Computed values

We ran HSE06@PBE on wurtzite beryllium telluride (+1.5% [11-20] uniaxial strain, lateral dimensions fixed) and found that its calculated smallest direct gap is 3.411 eV. Experimentally, unstrained BeTe (F-43m) has a smallest direct gap of 4.2 eV.